Simulation summary

| crystal | space group | case | theory | remark | result | experiment |
|---|---|---|---|---|---|---|
| N<sub>2</sub>TaZr | P6<sub>3</sub>/mmc | spin polarization neglected | r²SCAN | - | atomic volume 11.2 Å³ per atom | - |
| Ba<sub>2</sub>Cu<sub>3</sub>O<sub>6</sub> | P4<sub>2</sub>2<sub>1</sub>2 | - | r²SCAN | the magnetic order is undecided | maximum magnetic moment on an individual atom 0.57 μ_B; μ<sub>0M</sub> 0.07 T; energy gain of the FM state over the most stable alternative spin configuration 0.0 meV per magnetic atom | - |
| As<sub>4</sub>Ru<sub>6</sub>Y | P-6m2 | - | r²SCAN | - | atomic volume 15.3 Å³ per atom | - |
| BHf<sub>2</sub>Te MAX phase | - | - | r²SCAN | - | ΔE<sub>f</sub> -0.86 eV per atom | - |
| Ti3W2NiCu3 | I4mm | - | r²SCAN | - | mean formation energy of a set of vacancies 2.10 eV | - |
| AgAlCs<sub>4</sub>Ge<sub>2</sub>Se<sub>8</sub> | C2 | (001)-oriented surface | r²SCAN+rVV10 | - | IE (semilocal DFT) 3.61 eV; semilocal electron affinity χ = E<sub>vac</sub> − E<sub>C</sub> 1.85 eV | - |
| BaHo<sub>2</sub>Te<sub>4</sub> | Pnma | (100)-oriented surface, against: TiO2 | r²SCAN+rVV10 | 4f levels left out | IE (semilocal DFT) 4.22 eV; semilocal electron affinity χ = E<sub>vac</sub> − E<sub>C</sub> 3.20 eV | - |
| cubic BaZrO3 | Pm-3m | no spin | r²SCAN | - | density 6.17 g/cm3; cohesive energy E<sub>c</sub> 6.83 eV per atom | BaZrO3 (cubic, Pm-3m): density 6.26 g/cm³ (theoretical density) |